Computed values

Formula  Symmetry  Case  Theory  Remark  Result
the gas-phase reaction ZrCl3(OEt) → ZrHCl3 + MeCHO  -  -  ωB97M(2)//PBE0-D3(BJ)  not checked against measurements; the saddle lies below the separated products  enthalpy of activation at 298 K (one step) 216.7 kJ/mol
L12 Mg3In  Pm-3m  (001) top surface, current along [100], single crystal with fully diffuse surfaces  r2SCAN + a Boltzmann size-effect model  not checked against measurements; its bulk resistivity comes from a calculation that missed its lab check  line resistivity at 295 K (5 nm CD, aspect ratio 1) 24.6 uOhm cm; line resistivity at 295 K (10 nm CD, aspect ratio 1) 15.3 uOhm cm; line resistivity at 295 K (20 nm CD, aspect ratio 1) 10.6 uOhm cm
tungsten carbide (W₂C)  P3̄1m, #162  Ru(W), rich limits set by the pure elements or spontaneous vacancies, ignoring other compounds  PBEsol on r2SCAN geometries  not checked against measurements  solution energy of Ru under W-rich conditions, relative to bulk Ru 0.66 eV; solution energy of Ru under C-rich conditions, relative to bulk Ru 0.55 eV
parallel-stacked bilayer InSe in the AbbA BccB configuration  -  under a vertical pressure of 2 GPa, sites lettered from the bottom, anions in capitals  HSE06 on r2SCAN+rVV10 geometries  not checked against measurements  theoretical E_gap 1.73 eV
bare copper(111)  -  RuO4 adsorbed on a full inhibitor layer of 3-hexyne (bound by hexyne → C6H9* + ½ H2; 2.7 per nm²), 1.48 nm² cell, gas at 10 Pa  transition-state theory on rev-vdW-DF2//r2SCAN+rVV10  not checked against measurements; the inhibitors move aside, over an unknown barrier; with estimated vibrations  log10 of the equilibrium fractional coverage by the intact molecule at 250 °C, ignoring reactions 0.0
calcium silicide (CaSi)  Cmcm, #63  Clᵢ  RPBE + defect scattering theory  not checked against measurements  average residual resistivity per at.% over crystal directions, dilute limit 17.9 μΩ cm per at.%
reaction TiF₄(g) + 4/3 Si₃H₈(g) → TiSi₂(s) + 2 SiF₂(g) + 16/3 H₂(g), per TiF₄ consumed  -  -  ωB97M-V with measured sublimation enthalpies and rev-vdW-DF2's formation energy of the solid  this method missed its lab check  ΔH(298 K) of reaction 0.05 eV
elementary step CHNC(CH₃)NC* + O* → CNC(CH₃)NC* + OH* on Ni(111)  -  -  harmonic transition-state theory on RPBE//rev-vdW-DF2  -  log10 of the forward rate constant in s⁻¹ at 200 °C, per site at unit coverages 5.8; log10 of the forward rate constant in s⁻¹ at 300 °C, per site at unit coverages 7.2; log10 of the forward rate constant in s⁻¹ at 400 °C, per site at unit coverages 8.3; log10 of the reverse rate constant in s⁻¹ at 300 °C, per site at unit coverages 0.4
m-HfO₂  -  W(Hf), net spin 0 μB at charge +2 and 1 μB at charge +1  HSE06  -  ε(+1/+2) − E_v 2.80 eV; E_c − ε(+1/+2) 2.92 eV
isolated system of one neutral lanthanum atom and one neutral mercury atom  -  lowest electronic state found, classical scattering by the repulsive part of the potential, by centre-of-mass energy  scalar-relativistic PBE0  not checked against measurements  transport cross-section σ_tr at E = 100 eV 5.99 Å²; transport cross-section σ_tr at E = 300 eV 3.91 Å²; transport cross-section σ_tr at E = 1000 eV 2.31 Å²; transport cross-section σ_tr at E = 3000 eV 1.30 Å²
barium magnesium germanide (BaMgGe)  P4/nmm, #129  r2SCAN structure  HSE06  its Fermi surface is small, so slight doping could change this greatly  Sharvin conductance per unit area through the (001) plane 0.0266 ×10¹⁵ S/m²; Sharvin conductance per unit area through the (100) plane 0.0471 ×10¹⁵ S/m²; Sharvin conductance per unit area through the (110) plane 0.0449 ×10¹⁵ S/m²; Sharvin conductance per unit area through the (101) plane 0.0423 ×10¹⁵ S/m²; Sharvin conductance per unit area through the (111) plane 0.0432 ×10¹⁵ S/m²
gaseous Mo(SiH3)I3  -  -  r2SCAN-D4//ωB97X-D3(BJ)  the singlet is spin-contaminated, so the true gap may be twice this  ΔE_ST (singlet minus triplet) 37.0 kJ/mol
amorphous InGaZnO4  -  O atom (bonded to 1 Ga and 3 Zn; 2.71 Å from the defect) at an O vacancy (charge 0; the missing O was bonded to 1 In, 1 Ga and 2 Zn; nearest metals Ga at 1.5 Å, Zn at 1.7 Å, In at 2.3 Å, Zn at 2.6 Å and Zn at 3.3 Å)  HSE06 on r2SCAN geometries  such values missed their lab check; a learned potential made the glass  C_Q(¹⁷O) -2.28 MHz
zero-bias junction of w-Al₀.₆₇Sc₀.₃₃N(0001) with Ir-terminated IrAl(001) on both sides  -  8 cation planes thick, ordered alloy with zigzag chains of the rarer cation, CsCl-type IrAl strained to fit the film, abrupt single-domain model, at the interface that the polarization points toward  r2SCAN+rVV10  not checked against measurements; the electrode is strained by up to 5.7%  Sc(film)–Ir(electrode) contacts per unit interface area 13.3 per nm²; minimum d(Sc–Ir) across the interface (film Sc, electrode Ir) 2.59 Å; average Sc(film)–Ir(electrode) bond length 2.99 Å; Sc(film)–Al(electrode) contacts per unit interface area 1.2 per nm²; minimum d(Sc–Al) across the interface (film Sc, electrode Al) 3.45 Å; average Sc(film)–Al(electrode) bond length 3.45 Å
vacuum-separated Hf₀.₅Zr₀.₅O₂ (1̄01) slab containing 8 cation layers and constructed from the monoclinic structure (space group P21/c)  -  Hf and Zr in alternate planes, with 1 H2O taken up on each face per 35 Å² cell  one-shot HSE06 on r2SCAN+rVV10 orbitals and geometries  the same calculation in r2SCAN+rVV10 missed its lab check  γ_surf (mean of both faces, relative to the crystal and free H2O at 0 K) 0.61 J/m2; total-energy change on adsorption per H₂O added to the pristine slab (negative if stabilizing) -1.756 eV
MoOF3 adsorbed on Mo(110)  -  -  r2SCAN+rVV10//rev-vdW-DF2  the same calculation in rev-vdW-DF2 missed its lab check  ΔE_ads (negative for stable adsorption) -4.56 eV; E_form using solid Mo and HF, H₂O and H₂ gases as references -4.53 eV